Calculated properties

According to r²SCAN+rVV10, TlGeCl3 [P21/m] has an effective mass of electrons of 1.00 m0.